DFT results

We ran DFT-r2SCAN on RbAg3Al2 (#191) and found that its volume is 21.9 Å³ per atom.
We ran r2SCANh on Al4TiO8 (#12) and found that its volume is 10.1 Å³ per atom.
When ErCu4Ge2 (#136) is calculated with DFT-r2SCAN, the volume is 14.9 Å³ per atom.
We ran DFT-HSE06 on Sr3CaTi4O12 (#5) and found that its volume is 11.7 Å³ per atom.
When Mg2Pb2AsP3 (#5) is calculated with r2SCAN+rVV10, the volume is 26.8 Å³ per atom.
We ran PBE0 on Sr12Al14O33 (I-4) and found that its volume is 15.8 Å³ per atom.
When Al2SbSe4 (#126) is calculated with HSE06+D3, the volume is 24.6 Å³ per atom.
When NiCuAl (#99) is calculated with DFT-r2SCAN, the volume is 11.7 Å³ per atom.
We ran r2SCAN0 on type-I clathrate Ge19Sb4I4 and found that its volume is 23.8 Å³ per atom.
We ran vdW-DF3-opt2 on ZrTe5 (Cmcm) and found that its volume is 33.2 Å³ per atom.
When Gd2Ni2O5 (#9) is calculated with r2SCAN+U, the volume is 12.9 Å³ per atom.
When WRu4Ga3 (R-3m) is calculated with rev-vdW-DF2, the volume is 14.0 Å³ per atom.
When LiNdO2 (#14) is calculated with DFT-r2SCAN, the volume is 12.4 Å³ per atom.
When Hf5Te4 (#87) is calculated with r2SCAN+rVV10, the volume is 23.8 Å³ per atom.
We ran DFT-HSE06 on Al2WO6 (P42/mnm) and found that its volume is 9.6 Å³ per atom.
When Pd3Pt2 (I4/mmm) is calculated with DFT-PBEsol, the volume is 14.7 Å³ per atom.
When Sc3GaTi2O10 (#4) is calculated with r2SCAN+U, the volume is 10.8 Å³ per atom.
We ran DFT-r2SCAN on Na4Au3Ga (I4/mcm) and found that its volume is 21.8 Å³ per atom.
We ran r2SCAN+rVV10 on praseodymium vanadate (PrVO4) (#141) and found that its volume is 14.7 Å³ per atom.
We ran DFT-r2SCAN on KSc2F7 (Cmmm) and found that its volume is 13.9 Å³ per atom.
We ran DFT-r2SCAN on Gd2ZrO5 (Cmcm) and found that its volume is 16.2 Å³ per atom.
When chalcopyrite lithium indium ditelluride (#122) is calculated with DFT-r2SCAN, the volume is 33.4 Å³ per atom.
We ran DFT-r2SCAN on ScRu4Ga3 (#229) and found that its volume is 14.1 Å³ per atom.
We ran HSE06+D3 on CdZnSn2Sb4 (I-4) and found that its volume is 31.6 Å³ per atom.